Computed values

r²SCAN gives LiZr3Sb5 (P63/mcm) a ρ_calc of 7.21 g cm⁻³, a cohesion energy of 4.02 eV atom⁻¹ and a density of states at the Fermi level of 0.21 per eV per atom.
r2SCAN+U predicts that CuNiO(SO4) (C2/c) has a ρ_calc of 4.48 g cm⁻³ and an energy relative to competing phases of 75 meV atom⁻¹.
r2SCAN+rVV10 predicts that CsK2P (P-3m1) has a ρ_calc of 2.69 g cm⁻³, an energy relative to competing phases of 1 meV atom⁻¹ and a cohesion energy of 1.90 eV atom⁻¹.
r²SCAN predicts that Ba2ZrSnO6 (P4/mmm) has a ρ_calc of 6.65 g cm⁻³, an energy relative to competing phases of 16 meV atom⁻¹ and a cohesion energy of 6.05 eV atom⁻¹.
r²SCAN predicts that ThFe4As12 (Im-3) has a ρ_calc of 7.93 g cm⁻³, an energy relative to competing phases of -30 meV atom⁻¹ and a cohesion energy of 3.81 eV atom⁻¹.
GGA-PBE gives Ba3MgSi2 (P21/m) a ρ_calc of 4.12 g cm⁻³, an energy relative to competing phases of 41 meV atom⁻¹, a cohesion energy of 3.04 eV atom⁻¹ and a density of states at the Fermi level of 0.098 per eV per atom.
r²SCAN predicts that CsAu2As (Cmcm) has a ρ_calc of 7.48 g cm⁻³, an energy relative to competing phases of 21 meV atom⁻¹ and a cohesion energy of 3.03 eV atom⁻¹.
r²SCAN predicts that Y2Mg3Zn3 (R3m) has a ρ_calc of 4.49 g cm⁻³, an energy relative to competing phases of 13 meV atom⁻¹, a cohesion energy of 2.51 eV atom⁻¹ and a density of states at the Fermi level of 0.35 per eV per atom.
r²SCAN gives defect-spinel Al2S3 (no spin) a ρ_calc of 2.69 g cm⁻³ and a cohesion energy of 4.45 eV atom⁻¹. Experimentally, Al2S3 (P61) has a cohesive energy of 4.59 eV per atom (heats of formation). Experimentally, Al2S3 (hexagonal, P63mc) has a density of 2.37 g/cm³.
r2SCAN+U predicts that MnFeO3 (Ibca) has a ρ_calc of 5.00 g cm⁻³ and an energy relative to competing phases of 19 meV atom⁻¹. Measurements on MnFeO3 (bixbyite, Ia-3) find a density of 5.032 g/cm³ (X-ray).
r²SCAN predicts that NiOs3Si4 (R3) has a ρ_calc of 12.03 g cm⁻³, an energy relative to competing phases of 82 meV atom⁻¹, a cohesion energy of 6.31 eV atom⁻¹ and a density of states at the Fermi level of 0.57 per eV per atom.
r²SCAN gives lautite (CuAsS) a ρ_calc of 4.90 g cm⁻³, an energy relative to competing phases of -12 meV atom⁻¹ and a cohesion energy of 3.48 eV atom⁻¹. When CuAsS (lautite, Pna21) is measured, the density is 4.9 g/cm³ (measured).
r²SCAN gives LiScF4 (I41/a) a ρ_calc of 3.42 g cm⁻³, an energy relative to competing phases of -9 meV atom⁻¹ and a cohesion energy of 5.42 eV atom⁻¹.
r2SCAN+U predicts that Co2Al3F15 (P2) has a ρ_calc of 3.22 g cm⁻³ and an energy relative to competing phases of 36 meV atom⁻¹.
r2SCAN+rVV10 predicts that Ag3CuVO4 (P-1) has a ρ_calc of 6.57 g cm⁻³ and a cohesion energy of 4.43 eV atom⁻¹.
r2SCAN+U gives GaMoO(AsO4)2 (P4cc) a ρ_calc of 4.21 g cm⁻³.
r2SCAN+rVV10 predicts that LaBiO2I2 (P4mm) has a ρ_calc of 6.87 g cm⁻³, an energy relative to competing phases of 20 meV atom⁻¹ and a cohesion energy of 4.62 eV atom⁻¹.
r²SCAN gives Mn3Rh4Sn (I4/mmm) a ρ_calc of 9.85 g cm⁻³, a cohesion energy of 4.87 eV atom⁻¹ and a density of states at the Fermi level of 0.473 per eV per atom.
r²SCAN gives Y5Sc3O12 (P-1) a ρ_calc of 5.04 g cm⁻³, an energy relative to competing phases of 50 meV atom⁻¹ and a cohesion energy of 7.16 eV atom⁻¹.
r2SCAN+rVV10 gives NaAlF4 (Cmcm) a ρ_calc of 2.80 g cm⁻³, an energy relative to competing phases of 80 meV atom⁻¹ and a cohesion energy of 4.97 eV atom⁻¹.
r²SCAN predicts that Fe6PtGa (Fm-3m) has a ρ_calc of 9.80 g cm⁻³, an energy relative to competing phases of 70 meV atom⁻¹, a cohesion energy of 4.68 eV atom⁻¹ and a density of states at the Fermi level of 0.70 per eV per atom.
GGA-PBE predicts that D022 HfGa3 (I4/mmm) has a ρ_calc of 9.30 g cm⁻³, an energy relative to competing phases of -42 meV atom⁻¹, a cohesion energy of 3.95 eV atom⁻¹ and a density of states at the Fermi level of 0.27 per eV per atom.
r2SCAN+rVV10 gives CuHgO2 (C2/m) a ρ_calc of 9.15 g cm⁻³, an energy relative to competing phases of 29 meV atom⁻¹ and a cohesion energy of 3.23 eV atom⁻¹.
r2SCAN+rVV10 gives RbNi(SeH)Se (Fmm2) a ρ_calc of 4.66 g cm⁻³, an energy relative to competing phases of 102 meV atom⁻¹ and a cohesion energy of 3.24 eV atom⁻¹.